monoclinic HfO2 (P2_1/c), (Si_Hf–Li_i) defect complex
functional: HSE06
net spin moment (charge +1): 0 μB
net spin moment (charge -1): 0 μB